Within DD-RSH-CAM, interstitial Ta in cristobalite-like GeSe2 (space group I-42d) (remark: a lower state may be missing; a charge may not be stable; this method missed its lab check on levels) is found to have a zero-phonon line (ZPL) for electron capture at q = +2 of 1.48 eV, a dFC (electron capture, initial charge state +2) of 0.19 eV, a free-to-bound emission peak (radiative electron capture, initial q = +2) of 1.29 eV and an emission linewidth at 300 K for electron capture by the +2 charge state of 0.24 eV.
Within HSE06, Nb on Hf's site next to Y on Hf's site in monoclinic HfO2 (space group P21/c) (charge -1, spin 1/2, about C1 symmetry, nucleus: Hf with 7 O at 2.06 to 2.25 Å, 3.44 Å from the atom with the most spin) (remark: hardly checked against measurements for such a metal; the isotropic part lacks core polarization) is found to have a ¹⁷⁷Hf principal hyperfine coupling constant (smallest in magnitude) of 7.41 MHz, a ¹⁷⁷Hf HFC principal value Aii (second largest in magnitude) of 7.82 MHz and a ¹⁷⁷Hf A-tensor eigenvalue of largest magnitude of 8.06 MHz.